{"compound": "germanium (Ge)", "system": "sulfur–boron defect pair (S_{Ge}–B_{Ge}), at the measured lattice, charge +1, C3v symmetry, local vibrational mode: the 2nd highest of 2", "method": "DFT-r2SCAN", "harmonic wavenumber [cm-1]": 328, "harmonic wavenumber (64-site cell, one k-point) [cm-1]": 332, "harmonic wavenumber (¹⁰B in place of ¹¹B at the defect's B) [cm-1]": 341, "harmonic wavenumber (³⁴S in place of ³²S at the defect's S) [cm-1]": 328}
{"compound": "bixbyite In2O3", "space_group": "Ia-3", "system": "Zn on In's site next to interstitial F, in its lowest form at each charge", "method": "DD-r²SCAN", "remark": "the pair may not be bound; not checked against measurements", "relaxation volume (charge -2, Fermi level at the valence band top) [Å³]": 3.8, "relaxation volume (charge -2, Fermi level at the conduction band bottom) [Å³]": -7.6, "slope of the formation energy with tensile biaxial strain in the (001) plane (charge -2, Fermi level at the valence band top, minimum over orientations) [meV/%]": -50, "slope of the formation energy with tensile biaxial strain in the (001) plane (charge -2, Fermi level at the valence band top, maximum over orientations) [meV/%]": -37, "slope of the formation energy with tensile strain under uniaxial stress along [110] (charge -2, Fermi level at the valence band top, minimum over orientations) [meV/%]": -40, "slope of the formation energy with tensile strain under uniaxial stress along [110] (charge -2, Fermi level at the valence band top, maximum over orientations) [meV/%]": 14}
{"compound": "La on Ta's site in amorphous Ni50Ta50", "system": "mean over sites", "method": "DFT-r2SCAN", "remark": "a learned potential made the glass", "Bader charge of La [e]": 0.61, "Bader volume of La [Å³]": 18.6, "magnetic moment of La [μB]": 0, "distance from La to its nearest atom [Å]": 2.58}
{"compound": "rutile TiO2", "space_group": "P42/mnm", "system": "Mo on Ti's site, charge -1, spin 3/2, about D2h symmetry, nucleus: Ti with 6 O at 1.90 to 2.01 Å, 2.95 Å from the atom with the most spin, mean of 2 alike", "method": "PBEsol on HSE06 geometries", "remark": "not checked against measurements", "quadrupole coupling eQVzz/h of ⁴⁷Ti [MHz]": 20.8}
{"compound": "C5H7O2⁻ binding to [Cu(C5H7O2)(H2O)4]⁺ in water to give [Cu(C5H7O2)2(H2O)2] with release of 2 H2O", "system": "ligand, in any protonation state: acetylacetonate", "method": "LC-ωPBE-D3(BJ)/SMD//B3LYP-D4 with no outer waters", "remark": "the same calculation in ωB97M-V/SMD missed its lab check; the method's mean absolute error on like measurements is 10.4 log units", "log10 of the binding constant at 25 °C": 14.9}
{"compound": "Rh(111) (clean surface)", "system": "surface Rh atom (bonded to 9 Rh, and to Mo of the adsorbate; 0.1 Å above the adsorbate-free surface's top heavy atom) beside reacted MoOCl4 (split into Cl2MoO (on Rh) and 2 × Cl (on Rh)), coverage 1.01 per nm²", "method": "PBEsol ΔSCF on r²SCAN+rVV10 geometries", "remark": "its lab check passed, but had no case like this; other products may be lower", "core-level Rh 3d5/2 binding energy (from the Fermi level, calibrated to one measured line) [eV]": 307.29, "core-level Rh 3d5/2 binding-energy shift (relative to the substrate's own line) [eV]": 0.08}
{"compound": "aluminium nitride (AlN)", "system": "nitrogen–yttrium defect pair (N_{i}–Y_{Al}), charge 0, spin 1/2, about Cs symmetry, nucleus: Al with 4 N at 1.85 to 1.90 Å, 4.41 Å from the atom with the most spin, mean of 2 alike", "method": "r²SCAN on HSE06 geometries", "quadrupole coupling eQVzz/h of ²⁷Al [MHz]": 2.69, "net spin on the atom (in its Voronoi cell) [electrons]": 0.002}
{"compound": "elemental silicon (Si)", "system": "sulfur–arsenic defect pair (S_{Si}–As_{Si}), charge 0, spin 1/2, about Cs symmetry, nucleus: S with 3 Si at 2.28 to 2.31 Å, part of the defect, 2.3 Å from the atom with the most spin", "method": "DD-PBE0 on HSE06 geometries", "remark": "the cell is far too small for this state; the isotropic part lacks core polarization", "isotropic ³³S hyperfine coupling a [MHz]": 147, "axial ³³S hyperfine coupling b (A∥ = a + 2b) [MHz]": 1.37}
{"compound": "aluminum on the hafnium site near the interface of a-HfO2 on a-Al2O3", "system": "1.6 Å into the amorphous HfO2 from interface 2, at a site bonded to 7 O", "method": "DFT-r2SCAN", "remark": "one site in one model; shallow levels aren't counted; includes a wider rearrangement of the stack", "stable charge across the gap of amorphous HfO2 [e]": -1}
{"compound": "(101)-oriented alpha-cristobalite SiO2 with 4.9 Q3 Si-OH surface sites per nm²", "system": "band of the bend of NH bonded to Hf and N (mixed with the Hf-N stretch of NH bonded to Hf and N; the lower in wavenumber of 2 such; one mode per cell) at the reacting site after the step O-HfCl3* + N2H4 → O-HfCl2(NHNH2)* + HCl (earlier: HfCl4 binds at O-H and loses Cl as HCl), 1.6 nm² cell", "method": "DFT-PBEsol", "remark": "not checked against measurements; another conformer than in r2SCAN+rVV10; the product may have lower forms; less sure, as it couples to atoms that were held; rough, from few k-points", "infrared intensity (per cell, summed over both in-plane directions) [km/mol]": 180}
{"compound": "α-Ga2O3", "space_group": "R-3c", "system": "Rh on Ga's site", "method": "DFT-r2SCAN", "remark": "the spin is unsure", "local moment on the Rh atom (charge +1, in its PAW sphere) [μB]": 0.70}
{"compound": "Ru", "space_group": "P63/mmc", "system": "ordered alloy with Re on 1 of 16 Ru sites, neutral Ru15Re cell of symmetry P-6m2, in tension along [0001], other stresses relaxed", "method": "DFT-r2SCAN", "volume change (at 10.5% tensile strain) [%]": 6.7, "volume change (at 11.1% tensile strain) [%]": 7.0, "volume change (at 11.4% tensile strain) [%]": 7.2, "volume change (at 11.8% tensile strain) [%]": 7.4, "volume change (at 12.5% tensile strain) [%]": 7.8, "volume change (at 15% tensile strain) [%]": 9.2}